{"formula": "CH₃C(C)CHC(C)CH₃ on the (0001) surface of ruthenium precovered with 2.0 CN species per nm²", "case": "surface cell area 1.02 nm²", "xc": "r²SCAN+rVV10//rev-vdW-DF2", "remark": "the same calculation in rev-vdW-DF2 missed its lab check on clean surfaces", "formation energy (against CH4(g) and H2(g)) [eV]": 5.28, "change in adsorption energy from the clean surface (positive if weaker) [eV]": 0.05}
{"formula": "otherwise H-covered Si(001)-2×1", "case": "band of the umbrella of GeH3 bonded to Ge (2 modes per cell) at the reacting site after the step Ge2H6(g) → GeH3* + GeH3* (at the two atoms of one dimer (bare Ge and bare Ge)), 2.4 nm² cell", "xc": "r²SCAN+rVV10", "remark": "the product may have lower forms", "harmonic wavenumber of the band's lowest mode [cm-1]": 757, "harmonic wavenumber of the band's highest mode [cm-1]": 776, "harmonic wavenumber (as seen by a field normal to the surface) [cm-1]": 775, "harmonic wavenumber (as seen by a field parallel to the surface) [cm-1]": 758}
{"formula": "amorphous SiO₂ with 4.1×10¹⁴ OH/cm²", "case": "reaction O-[C4H12NSi]* + HfCp(NMe2)3 → O-Hf(C5H5)(NMe2)2* + [C4H12NSi]NMe2 (HfCp(NMe2)3 = (cyclopentadienyl)tris(dimethylamido)hafnium) at a full inhibitor layer of bis(dimethylamino)dimethylsilane (bound by SiMe2(NMe2)2 + H* → SiC4H12N* + C2H7N; 2.1 per nm²), less one molecule per cell,, 1.45 nm² supercell", "xc": "rev-vdW-DF2//r²SCAN+rVV10", "remark": "not checked against measurements; one patch of a glass that a learned potential made; the reference layer relaxed to a lower form; the slab has a lower form", "transition-state energy (relative to the separated reactants) [eV]": 1.43, "activation barrier (from the adsorbed state) [eV]": 2.23, "reaction energy (from the separated reactants to the adsorbed products) [eV]": -0.08, "reaction energy (from the separated reactants to the separated products) [eV]": -0.37}
{"formula": "4H-SiC", "sg": "P63mc", "case": "P on Si's site next to interstitial O, 4H polytype, charge 0, spin 1/2, on the hexagonal site of Si, about Cs symmetry, nucleus: C with 4 Si at 1.88 to 1.89 Å, 4.43 Å from the atom with the most spin, mean of 2 alike", "xc": "HSE06", "remark": "this charge is never the stable one", "principal ¹³C hyperfine value (smallest in size) [MHz]": 17.5, "principal ¹³C hyperfine value (middle in size) [MHz]": 17.6, "principal ¹³C hyperfine value (largest in size) [MHz]": 20.3, "core-polarization part of the isotropic ¹³C hyperfine coupling [MHz]": -0.43}
{"formula": "aluminium nitride", "case": "Ru incorporated on the Al sublattice (Ru_Al), M_tot = 1 μ_B at q = 0, M_tot = 2 μ_B at q = -1", "xc": "r²SCAN + one-dimensional multiphonon theory with HSE06 coupling", "remark": "the spin is unsure; other routes probably dominate; such values missed their lab check badly, and real capture can be far faster", "direct multiphonon capture cross-section at 300 K (electron capture at charge 0) [cm²]": 9.4e-22}
{"formula": "gas-phase dissociation SiCl2(NHtBu)⁺ → SiCl(NHtBu)⁺ + Cl", "xc": "ωB97M-V//ωB97X-D3(BJ)", "remark": "not checked against measurements", "dissociation energy at 0 K [eV]": 4.55}
{"formula": "gaseous Ge(allyl)2", "case": "name: bis(allyl)germanium", "xc": "B2GP-PLYP-D3(BJ)//ωB97X-D3(BJ)", "remark": "not checked against measurements", "vertical ionization energy [eV]": 7.88, "adiabatic ionization energy [eV]": 7.45, "adiabatic electron affinity (the anion is rearranged) [eV]": 0.49, "anion vertical detachment energy (the anion is rearranged) [eV]": 1.05}
{"formula": "electron-attachment-induced dissociation of Ge₂H₆ gas into the GeH₃⁻ anion and neutral GeH₃", "xc": "r²SCAN-D4//ωB97X-D3(BJ)", "remark": "not checked against measurements", "thermochemical threshold energy at 0 K [eV]": 1.25}